With DFT-r2SCAN, we obtain for the (110) face of monoclinic Fe<sub>2</sub>Sr<sub>2</sub>LiN<sub>3</sub> (C2/c) (outermost layer half a plane of N, subsurface LiSrFe) a magnetic moment within the atomic spheres of the uppermost Fe atoms of 2.54 Bohr magnetons. With DFT-r2SCAN, we obtain for the (110) face of orthorhombic ZrCrCuS<sub>4</sub> (Imma) (outermost layer half a plane of Cu, subsurface S) a magnetic moment within the atomic spheres of the uppermost Cr atoms of 2.67 Bohr magnetons. Calculations on the (0001) face of trigonal GaInMnF<sub>6</sub> (P312) (outermost layer half a plane of In, subsurface 3 F) with r2SCAN+U yield a magnetic moment within the atomic spheres of the uppermost Mn atoms of 4.24 Bohr magnetons. With DFT-r2SCAN, we obtain for the (110) surface of TlFe2Se2 (Cmcm) (ending in Se over Tl) a magnetic moment within the atomic spheres of the uppermost Fe atoms of 3.12 Bohr magnetons. Calculations on the (101) face of tetragonal TiErGe (P4/nmm) (outermost layer half a plane of Ge, subsurface Ti) with DFT-r2SCAN (remark: 4f moments left out) yield a magnetic moment within the atomic spheres of the uppermost Ti atoms of 0.64 Bohr magnetons. Calculations on the (001) surface of PuSi (Pnma) (ending in PuSi over PuSi) with DFT-r2SCAN yield a magnetic moment within the atomic spheres of the uppermost Pu atoms of 5.24 Bohr magnetons. With r2SCAN+U, we obtain for the (100) face of tetragonal strontium nickel molybdate (outermost layer O, subsurface O) a magnetic moment within the atomic spheres of the uppermost Ni atoms of 1.59 Bohr magnetons. With r2SCAN+U, we obtain for the (001) face of CaIrO3-type iron sesquioxide (outermost layer half a plane of FeO, subsurface O) a magnetic moment within the atomic spheres of the uppermost Fe atoms of 3.78 Bohr magnetons.